In$_5$Ga$_3$Se$_8$ in C2 by GGA-PBEsol -> volume per atom 25 Å³/atom
PdAuSn$_2$ in P$\bar{3}$m1, -0.75% uniaxial strain along [0001] by PET-OMat-S (machine-learned potential) -> volume per atom 22 Å³/atom
copper aluminum ditelluride in P3m1 by GGA-PBE -> volume per atom 29 Å³/atom
MgZn$_3$O$_4$ in Pmm2 by GGA-PBE -> volume per atom 12 Å³/atom
Hf$_2$TiCrN$_4$ in P2/m by GGA-PBE -> volume per atom 11 Å³/atom
In$_2$Ga$_2$AlN$_5$ in Imm2 by PET-OMAD-S (machine-learned potential) -> volume per atom 13 Å³/atom
AgSe in C2/c by PET-OMAD-S (machine-learned potential) (remark: doubtful: it relaxed to a cell whose proportions differ from the given one's by over 8%) -> volume per atom 20 Å³/atom
TiWO5 in Amm2, +2.4% biaxial strain in the (001) plane by PET-OMAD-S (machine-learned potential) -> volume per atom 13 Å³/atom